monoclinic HfO2 in P21/c, P_{O} center, O site with 3 Hf ligands, mean bond length 2.08 Å, net spin moment 0 μB when the charge is +1 and 1 μB when it is 0 by r2SCAN (remark: it has rearranged away from the named sites; one charge is never the lowest (negative U); this method missed its lab check) → (1+/0) thermodynamic transition level above the valence band edge 2.79 eV, (1+/0) thermodynamic transition level below the conduction band edge 1.79 eV
NMe3 adsorbed on bare Ge(100), with buckled dimers (p(2×2)), adsorbed as the whole molecule, 0.78 per square nanometre by ωB97M-V//r2SCAN+rVV10 (remark: the same calculation in r2SCAN+rVV10 missed its lab check) → energy of adsorption, negative when adsorption is favorable -1.68 eV
hexagonal GaN in P63mc, Cu interstitial at a threading edge dislocation, Burgers vector 1/3⟨11-20⟩, line along [0001], glide plane (1-100), core structure: 5/7 ring, one defect per 10.4 Å of line by HSE06 on r2SCAN geometries (remark: the same calculation in r2SCAN missed its lab check in Si) → defect–dislocation binding energy for q = +1, positive for attraction 3.37 eV
the gas-phase insertion SiCl4 + SiF2 → SiCl3SiClF2 by PBE0-D3(BJ)//ωB97X-D3(BJ) (remark: the same calculation in ωB97M-V missed its lab check on activation energies) → 298 K activation enthalpy for the singlet channel measured from the separated-reactant asymptote 50.2 kJ/mol
cubic ZrN, (As_{N} + V_{N}) complex, at the global minimum of its migration energy profile by PBEsol (remark: a rival form or path lies close; not checked against measurements) → relaxation volume 14.6 Å³
otherwise clean Si(001)-2×1 with in-plane strain ε∥ = −3.0%, reaction H* + H* → H2(g) (recombinative desorption) at the two atoms of one dimer (Si-H and Si-H), 2.22 nm² surface cell by HSE06-D3(BJ)//r2SCAN+rVV10 (remark: not checked against measurements) → net reaction energy to the desorbed, separated products 1.98 eV, surface reaction energy excluding product desorption 1.87 eV, desorption energy E_des (gaseous product) 0.11 eV
α-SnO in P4/nmm, Ag_{Sn} center by r2SCAN+rVV10 → Bader charge of the Ag atom in charge state -1 0.44 e
TeO2F2 → TeO2F + F (gas phase) by B2GP-PLYP-D3(BJ)//ωB97X-D3(BJ) (remark: not checked against measurements) → BDE at 0 K 3.45 eV
SiO2(101) (α-cristobalite, single SiOH: 4.9 nm⁻²), C atom (in C12H15HfO; bonded to 3 H and C; one of 2 alike) of the adsorbed product of the step O-Hf(MeCp)2(OMe)* + H2O + H2O → O-Hf(MeCp)2(OH)* + MeOH + H2O (earlier: Hf(MeCp)2Me(OMe) binds at O-H and loses Me as CH4), coverage 0.61 × 10¹⁴ cm⁻² by r2SCAN on r2SCAN+rVV10 geometries (remark: the product may have lower forms) → Bader atomic charge q(C) in the electronic ground state 0.07 e, final-state Bader charge of C, including the core-hole charge -1.12 e, adsorbate Bader electron gain in the core-hole state (overstates charge transfer) 0.07, range (max − min) of C 1s shifts over like atoms in the initial-state approximation 0.35 eV
gas-phase reaction Fe(C2Me2)(CO)4 → Fe(C2Me2)(CO)3 + CO, C2Me2: 2-butyne by r2SCAN-D4//PBE0-D3(BJ) (remark: this method missed its lab check) → enthalpy of bond dissociation at 298 K 82.7 kJ/mol
aqueous Ge(SiH3)F2-SiH3 + F⁻ reaction (Ge–Si cleavage, SiGe cluster model), extra explicit waters: 3, etchant: 1 M, mechanism: associative by LC-ωPBE-D3(BJ)/SMD//B3LYP-D4 (remark: this method missed its lab check; the change with temperature is unreliable; B3LYP-D4 and ωB97M-V disagree, so the saddle may be misplaced; ωB97M-V's barriers for Ge and SiGe are far above those from measured etch rates) → base-10 logarithm of the per-bond Eyring rate in s⁻¹ at 80 °C and an etchant concentration of 1 mol L⁻¹ -11.1
bare NiSi(010), in the setting Pnma, whose b is the shortest axis versus amorphous SiO2 with 4.1 OH per nm², initial uptake of MoCl5 with no inhibitor, precursor partial pressure 10 Pa by transition-state theory on rev-vdW-DF2//r2SCAN+rVV10 (no better than guessing on published processes) (remark: this method missed its lab check on sticking probabilities; first steps on ideal surfaces, not a film's selectivity; one patch of a glass that a learned potential made; the slab has a lower form; this approach missed its lab check on selectivity; uptake on NiSi(010) may be too high; uptake on SiO2 may be too low) → log10 of the uptake rate ratio, NiSi(010) versus SiO2, 250 °C 2.0, log10 of the uptake rate ratio, NiSi(010) versus SiO2, 400 °C 2.5, log10 of the uptake rate ratio, NiSi(010) versus SiO2, 550 °C 2.8